Calculated properties

formula & symmetry & method & result \\
\hline
Hf3FeN & Cmcm, No. 63 & r²SCAN & main component V_zz of the EFG tensor at Fe -4.42 ×10²¹ V/m²; EFG asymmetry parameter η at the Fe site 0.86; main component V_zz of the EFG tensor at N 0.83 ×10²¹ V/m²; EFG asymmetry parameter η at the N site 0.36; abs(C_Q) for N 0.413 MHz; highest nuclear quadrupole resonance frequency of nitrogen 0.346 MHz \\
Bi2Se3 & C2/m, No. 12 & r2SCAN+rVV10 shifted to the HSE06 gap & RI at 589 nm (33° from the c axis) 4.17; index of refraction at 37° to the a-axis for a wavelength of 589 nm 5.04; refractive index n_b at 589 nm 5.42 \\